Calculated properties

Crystal; Symmetry; Functional; Absorption cross section per particle volume (C_abs/V) for a small sphere immersed in water, 400 to 700 nm [μm²/μm³]; Absorption cross section per particle volume (C_abs/V) for a small sphere immersed in water, 700 to 1350 nm [μm²/μm³]
Ti2IrCu; Cmcm; DFT (r2SCAN); 14; 4.2
Hf4Ru3Rh; I4/mmm; DFT (r2SCAN); 12; 6.5